LAK on r²SCAN geometries predicts that an O atom (bonded to 2 In and 2 Zn at 1.97 to 2.37 Å) in a-InGaZnO (In:Ga:Zn = 1:3:6) (defect-free, quenched sample 6) (remark: such values missed their lab check; a learned potential made the glass) has a ¹⁷O C_Q of -1.55 MHz.
r²SCAN ΔSCF on HSE06 geometries gives a Si atom (bonded to 4 O at 1.61 to 1.66 Å; bonded to the added O; 1.7 Å into the amorphous SiO2 from the interface) at interstitial O (charge -2; 0.4 Å into the amorphous SiO2 from the interface) in a stack of amorphous Al2O3 on amorphous SiO2 (remark: atoms' shifts narrowly missed their lab check; one small model of the interface; includes a wider rearrangement of the stack; atoms move off their sites; a lower structure may be missing; the frozen core made Si's shifts 12% too large in test molecules) a Si 2p chemical shift relative to the same atom in the absence of the defect of -0.80 eV.
PBEsol ΔSCF on r²SCAN geometries gives La on Al's site next to interstitial O in alpha-Al2O3 in R-3c (charge 0, atom: O with 1 O at 1.44 Å, 1 Al at 1.73 Å and 1 La at 2.37 Å, part of the defect) (remark: such values missed their lab check) an O 1s core-level shift relative to the perfect crystal of 0.78 eV.
HSE06//r²SCAN+rVV10 gives Br-covered InP(110) at a coverage of 12.2 Br atoms/nm², starting from the clean surface (1.47 nm² cell) (remark: a rebuilt layer, which a real surface needn't reach; r2SCAN+rVV10 missed its lab check on level shifts) a HOMO level of the slab's upper half relative to vacuum of -6.61 eV and a local LUMO energy in the slab's upper half (vacuum level as zero) of -4.88 eV.